DFT results

- tetragonal CrB in I41/amd: r2SCAN (remark: the magnetic order is undecided) largest atomic magnetic moment 0.45 μB, saturation magnetic polarisation J_s 0.00 T, abs(P(E_F)) 0.00 %, min(E_non-FM) − E_FM -2 meV per magnetic atom
- Tl3La4 in R-3: r2SCAN largest atomic magnetic moment 0.47 μB, saturation magnetic polarisation J_s 0.00 T, abs(P(E_F)) 0.00 %, min(E_non-FM) − E_FM -32 meV per magnetic atom
- Ba3YRuO6 in R-3c: r2SCAN largest atomic magnetic moment 0.64 μB, saturation magnetic polarisation J_s 0.07 T, min(E_non-FM) − E_FM 1 meV per magnetic atom
- VNa3F6 in Ia-3: HSE06 (remark: the magnetic order is undecided) largest atomic magnetic moment 1.56 μB, saturation magnetic polarisation J_s 0.17 T, min(E_non-FM) − E_FM 0.0 meV per magnetic atom
- CsRb3Ba4Fe2Nb6O24 in R3m: r2SCAN+U largest atomic magnetic moment 4.05 μB, saturation magnetic polarisation J_s 0.00 T, min(E_non-FM) − E_FM -18 meV per magnetic atom
- LiFeAs in I-4m2: r2SCAN largest atomic magnetic moment 3.13 μB, saturation magnetic polarisation J_s 0.00 T, abs(P(E_F)) 0.00 %, min(E_non-FM) − E_FM -189 meV per magnetic atom
- Al4Mn5CdAs4Se6 in R3m: r2SCAN largest atomic magnetic moment 4.22 μB, saturation magnetic polarisation J_s 0.00 T, min(E_non-FM) − E_FM -127 meV per magnetic atom
- AlCuSr2O5 in Ima2: r2SCAN largest atomic magnetic moment 0.58 μB, saturation magnetic polarisation J_s 0.00 T, abs(P(E_F)) 0.00 %, min(E_non-FM) − E_FM -28 meV per magnetic atom
- YTiRuO6 in P1: r2SCAN largest atomic magnetic moment 1.40 μB, saturation magnetic polarisation J_s 0.00 T, min(E_non-FM) − E_FM -41 meV per magnetic atom
- CoMgYSrO6 in Pc: r2SCAN (remark: the magnetic order is undecided) largest atomic magnetic moment 1.32 μB, saturation magnetic polarisation J_s 0.21 T, abs(P(E_F)) 100 %, min(E_non-FM) − E_FM 0.5 meV per magnetic atom
- V3Nb3Si2 in R32: r2SCAN largest atomic magnetic moment 0.50 μB, saturation magnetic polarisation J_s 0.20 T, abs(P(E_F)) 55 %, min(E_non-FM) − E_FM 16.5 meV per magnetic atom
- CuBF5 in C2/m: r2SCAN+U+rVV10 (remark: the magnetic order is undecided) largest atomic magnetic moment 0.80 μB, saturation magnetic polarisation J_s 0.13 T, min(E_non-FM) − E_FM 0.0 meV per magnetic atom